formula	system	theory	remark	net growth per cycle (GPC) of Co at 100 °C [atoms/nm²]	net growth per cycle (GPC) of Si at 100 °C [atoms/nm²]	net growth per cycle (GPC) of Co at 200 °C [atoms/nm²]	net growth per cycle (GPC) of Si at 200 °C [atoms/nm²]
thermal ALD of CoSi2 on Co/Si-terminated CoSi2(110) from Co(acac)3, then SiCl4, then H2	doses: 10 Pa for 2 s then 100 Pa for 10 s then 100 Pa for 10 s, with 5 s purges, acac: acetylacetonate	a mean-field microkinetic model on r2SCAN+rVV10//rev-vdW-DF2 (worse than guessing on published processes)	this model missed its lab check; the model has no sink for the precursor's carbon, so any that stays limits growth; some by-products' volatility is assumed; saturation is unsure, as dense layers rebuild the surface; no growth of CoSi2, with solid SiO2 favoured; that may be false, as this functional puts deposition too far uphill	0.00	0.00	0.00	0.00